Simulation summary

When a (10-10)-oriented surface of rhombohedral YTaN2 (space group #166) (film thickness 5.6 Å) is calculated with BLYP, the DOS within ~0.2 eV of E_F is 0.551 states/eV per atom.
When a (100)-oriented surface of monoclinic Zr2Pt2Ga (space group #15) (film thickness 13.3 Å) is calculated with r2SCAN+SOC, the DOS within ~0.2 eV of E_F is 0.705 states/eV per atom.
When hexagonal ZrZn3 (space group #194) is calculated with DFT (LDA), the DOS within ~0.2 eV of E_F is 0.401 states/eV per atom.
We ran DFT (PBEsol) on the (10-11) surface of Co2AgSn4 (space group R-3m) (10.7 Å film) and found that its DOS within ~0.2 eV of E_F is 0.767 states/eV per atom.
We ran DFT (r2SCAN) on a (110)-oriented surface of orthorhombic CuAl5 (space group #47) (film thickness 4.5 Å) (remark: doubtful) and found that its DOS within ~0.2 eV of E_F is 0.394 states/eV per atom.
When a (001)-oriented surface of orthorhombic CaNbO3 (film thickness 10.9 Å) is calculated with hybrid DFT (HSE06), the DOS within ~0.2 eV of E_F is 0.251 states/eV per atom.
We ran hybrid DFT (HSE06) on a film with its surfaces parallel to the (110) planes of Ca2Sn2AsP (thickness ≈ 12 Å, Sr substituted for the outermost Ca) and found that its DOS within ~0.2 eV of E_F is 0.225 states/eV per atom.
When the (100) surface of Sc5HfN4 (space group C2/m) (13.4 Å film) is calculated with SG4, the DOS within ~0.2 eV of E_F is 0.469 states/eV per atom.